Calculated properties

indium monoantimonide, Cl interstitial defect / DD-RSH-CAM (remark: a lower state may be missing; this method missed its lab check) / highest stable charge: 1 e / lowest stable charge: 0.00 e
ordered Ge0.25Si0.75 (space group P-4m2), Ge-site vanadium, atomically ordered alloy / HSE06 (remark: this method missed its lab check) / highest stable charge: 0.00 e / lowest stable charge: -1 e
HfZrO4 (space group P21), Bi on Zr's site, an ordered alloy / HSE06 (remark: this method missed its lab check) / highest stable charge: 1 e / lowest stable charge: -1 e
ZnTe (space group F-43m), Sb on Te's site / HSE06 (remark: a further charge may be stable; not checked against measurements) / highest stable charge: 0.00 e / lowest stable charge: -1 e
rhombohedral Sb2Te3 (space group R-3m), interstitial O / DD-RSH-CAM (remark: a lower state may be missing; a further charge may be stable; a charge may not be stable; this method missed its lab check) / highest stable charge: 0.00 e / lowest stable charge: -2 e
2H-WS2 (space group P63/mmc), Ni on W's site / HSE06 (remark: this method missed its lab check) / highest stable charge: 0.00 e
hexagonal cadmium(II) selenide, B interstitial defect / DD-RSH-CAM (remark: a lower state may be missing; this method missed its lab check) / highest stable charge: 3 e / lowest stable charge: 0.00 e
2H-molybdenum(IV) selenide, Mo-site Ru / r²SCAN+rVV10 with HSE06 band edges (remark: a charge may not be stable) / highest stable charge: 2 e
4H-carborundum, N interstitial defect / HSE06 (remark: a lower state may be missing; a charge may not be stable; this method missed its lab check) / highest stable charge: 2 e
zincblende cadmium monosulfide (space group F-43m), Mo interstitial defect / r²SCAN with HSE06 band edges (remark: a lower state may be missing; a further charge may be stable) / highest stable charge: 4 e / lowest stable charge: 0.00 e
cubic ceric oxide, Ce-site In / HSE06 (remark: a further charge may be stable; not checked against measurements) / highest stable charge: 2 e / lowest stable charge: -1 e
alpha-GeTe (space group R3m), Sn on Te's site / HSE06 (remark: this method missed its lab check) / highest stable charge: 0.00 e / lowest stable charge: -2 e